First-principles data

Task: estimate the HSE result for CoPdB2 (space group Pmc21) (1 + 1 superlattice).
Answer: formation enthalpy 0.0 eV per atom

Task: estimate the GGA-PBEsol result for 2H-AgGaO₂.
Answer: formation enthalpy -1.3 eV per atom

Q: What does RPA@r2SCAN give for VMnCr (space group Cmmm) (1 + 1 superlattice)?
A: The formation enthalpy is -0.1 eV per atom.

Task: estimate the DFT-LDA result for MnCu₅ (space group Amm2) (remark: not the ground state; doubtful: it includes the strain energy of another functional's geometry).
Answer: formation enthalpy 0.2 eV per atom

Q: What does r²SCAN give for Ge₂HfZrO₆ (space group Pm) (1 + 1 superlattice)?
A: The formation enthalpy is -2.7 eV per atom.

Task: estimate the r²SCAN result for K₂Au₄AsP (space group I-4) (1 + 1 superlattice).
Answer: formation enthalpy -0.4 eV per atom

When MoB2 (P6/mmm) is measured, the formation enthalpy is -96.2 kJ/mol, or -0.332 eV/atom (hexagonal, 298 K).
Task: estimate the HSE result for α-MoB₂ (space group P6/mmm) (remark: doubtful: it includes the strain energy of another functional's geometry).
Answer: formation enthalpy -0.3 eV per atom

Task: estimate the PET-OMat-S (machine-learned potential) result for Cr2TiTe2Se2 (space group P21/m) (2 + 2 superlattice).
Answer: formation enthalpy -0.5 eV per atom

Q: What does HSE give for Sc₃Pt₂ (space group P-3m1)?
A: The formation enthalpy is -1.2 eV per atom.

Q: What does HSE give for TiNbAl2 (space group P4/mmm) (3 + 3 superlattice)?
A: The formation enthalpy is -0.4 eV per atom.

As measured, MoC (P-6m2) has a formation enthalpy of -8.4 kJ/mol (simple hexagonal, 298 K).
Q: What does RPA@r2SCAN give for γ-MoC (space group P-6m2)?
A: The formation enthalpy is -0.2 eV per atom.

Q: What does HSE give for IrNi₃ (space group Imm2) (remark: doubtful: it includes the strain energy of another functional's geometry)?
A: The formation enthalpy is 0.0 eV per atom.